First-principles data

Fe2Zn11 (space group I-43m)
functional: r2SCAN
nearest neighbours (Fe–Zn): 2.53 Å
nearest neighbours (Zn–Zn): 2.57 Å

C₁₉H₁₅N₃O₂ (space group No. 2)
functional: r2SCAN+rVV10
nearest neighbours (C–H): 1.08 Å
nearest neighbours (C–O): 1.32 Å
nearest neighbours (C–N): 1.33 Å
nearest neighbours (C–C): 1.37 Å

Pd₅AgTe (space group No. 123)
functional: r2SCAN
nearest neighbours (Pd–Te): 2.65 Å
nearest neighbours (Pd–Ag): 2.82 Å
nearest neighbours (Pd–Pd): 2.82 Å

ErMn₆Sn₆ (space group No. 191)
functional: r2SCAN
nearest neighbours (Mn–Sn): 2.77 Å
nearest neighbours (Er–Sn): 3.06 Å

Cs₂GeO₂ (space group No. 2)
functional: r2SCAN+rVV10
nearest neighbours (Ge–O): 1.78 Å
nearest neighbours (Cs–O): 2.92 Å

LaAuAl (space group P-6m2)
functional: r2SCAN
nearest neighbours (Au–Al): 2.69 Å
nearest neighbours (La–Al): 3.19 Å
nearest neighbours (La–Au): 3.29 Å

ZrNiIrZn (space group No. 119)
functional: r2SCAN
nearest neighbours (Ni–Zn): 2.71 Å
nearest neighbours (Zr–Ir): 2.71 Å
nearest neighbours (Zr–Ni): 2.71 Å

ScPt₄Zn₃ (space group No. 139)
functional: r2SCAN
nearest neighbours (Pt–Zn): 2.65 Å
nearest neighbours (Sc–Pt): 2.76 Å